Calculated properties

a film of GdSb(100) [Fm3̄m] on GaAs(110) [F4̄3m] was studied in r²SCAN+rVV10 (remark: this method failed a lab check: work of separation), where its work per unit area to separate the interface into two free surfaces equals 0.537 J/m2. a film of PrOCl(001) [P4/nmm] on ZnRh₂O₄(100) [Fd3̄m] was studied in r²SCAN+rVV10, where its work per unit area to separate the interface into two free surfaces equals 1.66 J/m2, its shortest film–substrate distance equals 2.35 Å and its interfacial dipole shift equals 0.230 eV. Within r²SCAN+rVV10, a film of SrS(100) [Fm3̄m] on MgF₂(100) [P4₂/mnm] is found to have a work per unit area to separate the interface into two free surfaces of 0.369 J/m2, a shortest film–substrate distance of 2.50 Å and an interfacial dipole shift of -0.712 eV. a film of VN(100) [Fm3̄m] on WC(101̄0) [P6̄m2], coincidence cell 2 was studied in r²SCAN+rVV10, where its work per unit area to separate the interface into two free surfaces equals 2.64 J/m2, its shortest film–substrate distance equals 1.97 Å and its contact potential Vc equals -1.69 eV. Within r²SCAN+rVV10, a film of Zr₃Al₃C₅(0001) [P6₃/mmc] on MoGe₂(100) [Pnma] is found to have a work per unit area to separate the interface into two free surfaces of 2.49 J/m2, a shortest film–substrate distance of 2.44 Å and a contact potential Vc of -2.13 eV. Within r²SCAN+rVV10, a film of CoO(100) [Fm3̄m] on CuCrO₂(11̄02) [R3̄m] is found to have a work per unit area to separate the interface into two free surfaces of 2.07 J/m2, a shortest film–substrate distance of 1.97 Å and an interfacial dipole shift of -0.589 eV. Within r²SCAN+rVV10, a film of PdAs₂(110) [Pa3̄] on PdCoO₂(011̄2) [R3̄m] is found to have a work per unit area to separate the interface into two free surfaces of 1.43 J/m2, a shortest film–substrate distance of 2.20 Å and a contact potential Vc of -0.274 eV. a film of CaZnF₄(001) [I4₁/a] on WO₃(001) [P4/nmm] was studied in r²SCAN+rVV10, where its work per unit area to separate the interface into two free surfaces equals 0.453 J/m2, its shortest film–substrate distance equals 2.44 Å and its interfacial dipole shift equals 0.622 eV.